Calculated properties

Within GGA-PBEsol, SrBaTi2O6 in Fm-3m is found to have an average volume per atom of 12.2 Å³/atom.
Ta6NbC7 in Immm (-2% biaxial strain in the (010) plane) was studied in r²SCAN, where its average DOS within approximately ±0.4 eV of the Fermi level equals 0.294 states/eV per atom and its mean in-plane normal stress in the tension-positive convention equals -19.47 GPa.
A freestanding sheet of CuC2N2S2 was studied in PW91, where its average DOS within approximately ±0.2 eV of the Fermi level equals 0.230 states/eV per atom.
Within PET-OMAD-S (machine-learned potential), Li2PbIn in P4/mmm is found to have an average volume per atom of 20.2 Å³/atom.